Calculated properties

When a Ga atom (with a share of the trapped electrons; neighbours O at 1.85, 1.87 and 1.90 Å; nearest metal In at 2.65 Å; 1.79 Å from the defect) at an O vacancy (charge 0; the missing O was bonded to 3 In and 1 Ga; nearest metals In at 1.7 Å, Ga at 1.8 Å, In at 2.4 Å, In at 2.6 Å and Zn at 3.3 Å) in a-InGaZnO4 at a low density of 5.53 g/cm³ is calculated with r2SCAN ΔSCF (remark: not checked against measurements; a learned potential made the glass), the gallium 2p core-level binding energy minus its mean value in the film without defects is -0.62 eV.